First-principles data

In experiments on unstrained V2O5 (Pmmn), the band gap is 2.3 eV. revPBE0 predicts that α-vanadium(V) oxide (Pmmn) (applied [010]–[001] shear of +0.75%) has a calculated E$_{g}$ of 4.02 eV. WC predicts that InB5P3Sb3 (P3m1) has a calculated E$_{g}$ of 0.00 eV. v2-sregTM predicts that tetragonal Ba$_{2}$Cu$_{2}$AsSbF$_{2}$ (P4mm) has a calculated E$_{g}$ of 0.00 eV. hybrid DFT (HSE06) gives cubic Cs$_{2}$RbCuF$_{6}$ (Fm-3m) a calculated E$_{g}$ of 3.99 eV. OFR2 gives tetragonal Nb$_{5}$W$_{4}$ (I4/mmm) (biaxially strained by -1.5% in the (001) plane) a calculated E$_{g}$ of 0.00 eV. PBEsol+DMFT predicts that tetragonal Sc$_{2}$NiGa (P4/mmm) has a calculated E$_{g}$ of 0.00 eV. r2SCAN0 gives trigonal MgBeCd$_{2}$Te$_{4}$ (P3m1) (lattice parameters set to MgBeZn$_{2}$Te$_{4}$ values) a calculated E$_{g}$ of 3.29 eV. rVV10 predicts that monoclinic BiAs$_{7}$S$_{12}$ (Pm) has a calculated E$_{g}$ of 0.88 eV. HSE12s gives orthorhombic silver dicyanamide (Pnma) (biaxially strained by -2.4% in the (100) plane) a calculated E$_{g}$ of 4.85 eV. r2SCAN+rVV10 predicts that C18H12N4 (P-1) (+3% biaxial strain in the (001) plane) has a calculated E$_{g}$ of 1.87 eV. DFT-PBEsol predicts that tetragonal MgZn$_{4}$S$_{3}$Se$_{2}$ (I-4m2) has a calculated E$_{g}$ of 1.90 eV. DFT (r2SCAN) gives hexagonal triiron nitride (P-6m2) a calculated E$_{g}$ of 0.00 eV. Measurements on Al0.25Ga0.75N (alloy, amorphous) find an optical gap of 4.1 eV (film, from transmission cutoff near 300 nm, UV-visible transmission). hybrid DFT (HSE06) predicts that orthorhombic AlGa$_{3}$N$_{4}$ (Amm2) (lattice parameters set to AlIn$_{3}$N$_{4}$ values) has a calculated E$_{g}$ of 1.89 eV. HSE06+D3 gives monoclinic C$_{6}$H$_{2}$F$_{4}$O$_{2}$ (P2$_{1}$/c) (at 0.5 GPa) a calculated E$_{g}$ of 4.32 eV. In the lab, La2O3 (P-3m1) shows a band gap of 6.0 eV (approximate). hybrid DFT (HSE06) gives La2O3 (Pnma) a calculated E$_{g}$ of 3.90 eV. DFT (r2SCAN) predicts that monoclinic Ag$_{2}$CaCl$_{4}$ (C2/m) (lattice parameters set to Ag$_{2}$CaBr$_{4}$ values) has a calculated E$_{g}$ of 2.84 eV.